DFT results

At the DD-r²SCAN level, Ag at an interstitial site in beta-N4Si3 (total spin moment of 0 μB in the -1 charge state and 1 μB in the -2 charge state) (remark: one charge is never the lowest (negative U); from an extrapolated curve; such values missed their lab check) shows a Franck–Condon relaxation energy in charge state -2 after a vertical transition from charge state -1 of 2.67 eV and a SHR in charge state -2, from the geometry of charge state -1 of 57.

According to DD-r²SCAN, a Re substitutional on Hf in baddeleyite-type HfO2 (total spin moment of 3 μB in the 0 charge state and 2 μB in the -1 charge state) (remark: such values missed their lab check) has a Franck–Condon relaxation energy in charge state 0 after a vertical transition from charge state -1 of 0.89 eV, a SHR in charge state 0, from the geometry of charge state -1 of 16, an effective vibrational quantum ħΩ at charge 0 along the generalized coordinate Q between charge states 0 and -1 of 48 meV, a Franck–Condon relaxation energy in charge state -1 after a vertical transition from charge state 0 of 0.85 eV, a SHR in charge state -1, from the geometry of charge state 0 of 16 and an effective vibrational quantum ħΩ at charge -1 along the generalized coordinate Q between charge states 0 and -1 of 45 meV.

At the HISS level, a S substitutional on O complexed with an O vacancy in α-quartz O2Si in #154 (total spin moment of 0 μB in the 0 charge state and 1 μB in the -1 charge state) (remark: the same atoms are lower as another defect; from an extrapolated curve; such values missed their lab check) shows a Franck–Condon relaxation energy in charge state -1 after a vertical transition from charge state 0 of 1.59 eV and a SHR in charge state -1, from the geometry of charge state 0 of 51.

At the r2SCAN meta-GGA level, an Os substitutional on Si in 4H-CSi (at a cubic (k) Si lattice site, total spin moment 2 μB in the +2 charge state and 1 μB in the +1 charge state) (remark: such values missed their lab check) shows a Franck–Condon relaxation energy in charge state +2 after a vertical transition from charge state +1 of 0.23 eV, a SHR in charge state +2, from the geometry of charge state +1 of 2.8, an effective vibrational quantum ħΩ at charge +2 along the generalized coordinate Q between charge states +2 and +1 of 68 meV, a Franck–Condon relaxation energy in charge state +1 after a vertical transition from charge state +2 of 0.23 eV, a SHR in charge state +1, from the geometry of charge state +2 of 2.8 and an effective vibrational quantum ħΩ at charge +1 along the generalized coordinate Q between charge states +2 and +1 of 69 meV.

At the DD-r²SCAN level, a substitutional Bi dopant complexed with a single vacancy in Si (total spin moment of 1 μB in the 0 charge state and 2 μB in the -1 charge state) (remark: the spin is unsure; may be a broken-symmetry spin state; such values missed their lab check) shows a Franck–Condon relaxation energy in charge state 0 after a vertical transition from charge state -1 of 0.12 eV, a SHR in charge state 0, from the geometry of charge state -1 of 7.3, an effective vibrational quantum ħΩ at charge 0 along the generalized coordinate Q between charge states 0 and -1 of 16 meV, a Franck–Condon relaxation energy in charge state -1 after a vertical transition from charge state 0 of 0.10 eV, a SHR in charge state -1, from the geometry of charge state 0 of 6.9 and an effective vibrational quantum ħΩ at charge -1 along the generalized coordinate Q between charge states 0 and -1 of 14 meV.

At the r2SCAN meta-GGA level, a Pt substitutional on Ga in monoclinic GaInO4Zn in #10 (no cation disorder, net spin moment per supercell 1 μB in charge state 0 and 0 μB in charge state -1) (remark: such values missed their lab check) shows a Franck–Condon relaxation energy in charge state 0 after a vertical transition from charge state -1 of 1.05 eV, a SHR in charge state 0, from the geometry of charge state -1 of 30, an effective vibrational quantum ħΩ at charge 0 along the generalized coordinate Q between charge states 0 and -1 of 30 meV, a Franck–Condon relaxation energy in charge state -1 after a vertical transition from charge state 0 of 0.97 eV, a SHR in charge state -1, from the geometry of charge state 0 of 36 and an effective vibrational quantum ħΩ at charge -1 along the generalized coordinate Q between charge states 0 and -1 of 22 meV.